DFT results

monoclinic GeIrSe (P2$_{1}$/c) by r²SCAN+rVV10 => average electron effective mass 1.22 m₀
tetragonal Li$_{2}$CN$_{2}$ (I4/mmm) by r2SCAN => pressure coefficient of the mean refractive index 5.99 10⁻³ per GPa, maximum stress-optic constant C 42.18 per TPa, maximum acousto-optical figure of merit n⁶p²/(ρv³) for longitudinal sound waves 1.56 10⁻¹⁵ s³/kg, max. Brillouin FOM (n⁷p²/ρv) 377.7 10⁻⁹ m² s/kg
NbS (P-6m2) by r2SCAN => total magnetic moment per atom 0.00 μ_B/atom
cubic Th$_{4}$Ge$_{3}$ (I-43d) by PBEsol => mean linear thermal expansion coefficient at room temperature (full QHA, PBEsol) 8.7 10⁻⁶/K, fraction of the positive thermal expansion canceled by negative-Grüneisen modes at room temperature (PBEsol) 0.0 %, mismatch of mean α$_{L}$(300–1000 K) with 8 × 10⁻⁶ K⁻¹ (DFT-PBEsol) 0.8 10⁻⁶/K
hexagonal Ba$_{3}$SnTa$_{2}$O$_{9}$ (P6$_{3}$/m), gap: G0W0 by the Bethe-Salpeter equation (on r²SCAN's bands) => BSE binding energy of the lowest singlet exciton 0.425 eV, energy offset ΔE of the lowest optically bright exciton from the lowest singlet state 2 meV, energy difference ΔE between the first non-dark singlet state and the lowest singlet state 2 meV, total oscillator strength f$_{tot}$ of the first bright exciton 2.03 per nm³, f$_{osc}$ (first bright exciton, optimal polarization) 3.0 per nm³, exciton singlet–triplet splitting 254.5 meV
hexagonal SrZnSi (P6$_{3}$/mmc) by r2SCAN => enthalpy of formation -0.52 eV atom⁻¹
hexagonal TiAuAl (P-6m2) by r2SCAN => cell volume per atom 16.6 Å³ per atom
rhombohedral FrCl$_{3}$ (R-3m) by r²SCAN+rVV10 => theoretical bandgap 2.75 eV
orthorhombic CaRhSi$_{2}$ (Cmcm) by PBEsol => total magnetic moment per atom 0.00 μ_B/atom
CuPt-type PtAg by PBEsol with the coupling to phonons => electronic heat capacity coefficient γ$_{el}$ 2.22 mJ/(mol K²)
orthorhombic LaYCd$_{4}$ (Pmmm) by r2SCAN (remark: the magnetic order is undecided) => maximum magnetic moment on an individual atom 0.10 μ_B, spontaneous magnetization 0.02 T, magnitude of the spin polarisation of the Fermi-level density of states 0.0 %, ferromagnetic stabilization energy relative to the lowest competing magnetic order 1.7 meV per magnetic atom
tetragonal Sc$_{4}$AsS$_{3}$ (I4/mmm) by r2SCAN => total magnetic moment per atom 0.00 μ_B/atom